First-principles data

bare m-ZrO2(-111) surface, ordered monolayer of the carboxylic acid C12H24O2 (R-COOH → RCOO* + H*, R = undecyl, H* on a surface anion), packing density 2.25 molecules/nm², 1 per supercell / optB88-vdW on rev-vdW-DF2 geometries (remark: this kind of calculation missed its lab check; such changes were mostly too negative) / work function shift ΔΦ on coating (vacuum-level step, excluding band bending) -1.14 eV
unmodified platinum (111), ordered monolayer of the carboxylic acid C19H38O2 (R-COOH → RCOO* + ½ H2, R = octadecyl), packing density 4.28 molecules/nm², 2 per supercell / BEEF-vdW on rev-vdW-DF2 geometries (remark: this kind of calculation missed its lab check; such changes were mostly too negative) / work function shift relative to the uncoated surface -1.83 eV
unmodified gold (111), ordered monolayer of the phosphonic acid C7H9O3P (R-PO(OH)2 → RPO3H* + ½ H2, R = benzyl), packing density 4.58 molecules/nm², 2 per supercell / optB88-vdW on rev-vdW-DF2 geometries (remark: this kind of calculation missed its lab check; such changes were mostly too negative; noisy by about 0.05 eV; without the herringbone reconstruction) / work function shift relative to the uncoated surface -0.24 eV
unmodified silver (111), ordered monolayer of the thiol C7H8S (R-SH → RS* + ½ H2, R = benzyl), packing density 3.47 molecules/nm², 1 per supercell / BEEF-vdW on rev-vdW-DF2 geometries (remark: this kind of calculation missed its lab check; without the metal adatoms that real thiolates bind; such changes were mostly too negative) / work function shift relative to the uncoated surface -0.69 eV
bare tetragonal SrTiO3(001), SrO-ended, ordered monolayer of the amine C10H6F17N (R-NH2 → RNH2*, R = 1H,1H,2H,2H-perfluorodecyl), packing density 1.65 molecules/nm², 1 per supercell / rev-vdW-DF2 (remark: this kind of calculation missed its lab check; such changes were mostly too negative) / work function shift ΔΦ on coating (vacuum-level step, excluding band bending) 0.10 eV
bare Ta(110), ordered monolayer of the carboxylic acid C12H25NO2 (R-COOH → RCOO* + ½ H2, R = 11-aminoundecyl), 4.35 molecules per nm², 1 per cell / optB88-vdW on rev-vdW-DF2 geometries (remark: this kind of calculation missed its lab check; such changes were mostly too negative; noisy by about 0.05 eV; a carboxylate has bent over, and binds through its carbon too) / work function shift relative to the uncoated surface -2.31 eV
bare Al(111), ordered monolayer of the amine C12H27N (R-NH2 → RNH2*, R = dodecyl), 4.84 molecules per nm², 1 per cell / r2SCAN+rVV10 on rev-vdW-DF2 geometries (remark: this kind of calculation missed its lab check; such changes were mostly too negative; a thicker slab binds a little more weakly) / work function shift relative to the uncoated surface -2.90 eV
unmodified nickel (111), ordered monolayer of the thiol C11H22S (R-SH → RS* + ½ H2, R = undec-10-enyl), packing density 3.85 molecules/nm², 1 per supercell / rev-vdW-DF2 (remark: this kind of calculation missed its lab check; such changes were mostly too negative) / work function shift relative to the uncoated surface -1.11 eV
bare rutile GeO2(110), ordered monolayer of the thiol C8H18S (R-SH → RS* + H*, R = octyl, H* on a surface anion), 3.74 molecules per nm², 2 per cell / BEEF-vdW on rev-vdW-DF2 geometries (remark: this kind of calculation missed its lab check; sensitive to the slab's thickness; such changes were mostly too negative) / work function shift ΔΦ on coating (vacuum-level step, excluding band bending) -1.78 eV
clean α-Al2O3(1-102) surface, ordered monolayer of the thiol C8H18S (R-SH → RS* + H*, R = octyl, H* on a surface anion), packing density 4.11 molecules/nm², 1 per supercell / r2SCAN+rVV10 on rev-vdW-DF2 geometries (remark: this kind of calculation missed its lab check; such changes were mostly too negative) / work function shift ΔΦ on coating (vacuum-level step, excluding band bending) 0.32 eV
bare rutile SnO2(110), ordered monolayer of the thiol C11H24S (R-SH → RS* + H*, R = undecyl, H* on a surface anion), 3.11 molecules per nm², 2 per cell / rev-vdW-DF2 (remark: this kind of calculation missed its lab check; sensitive to the slab's thickness; such changes were mostly too negative) / work function shift ΔΦ on coating (vacuum-level step, excluding band bending) -1.38 eV